Computed values

| Formula | Symmetry | Theory | Hf 5d orbital occupancy per atom | Hf 5d-band center vs. E$_F$ (occupied states) [eV] | Pt 5d orbital occupancy per atom | Pt 5d-band center vs. E$_F$ (occupied states) [eV] | Au 5d orbital occupancy per atom | Au 5d-band center vs. E$_F$ (occupied states) [eV] |
|---|---|---|---|---|---|---|---|---|
| Hf3Pt12Au | P4/mmm | r²SCAN | 2.9 | -3.92 | 9.0 | -3.51 | 9.7 | -4.20 |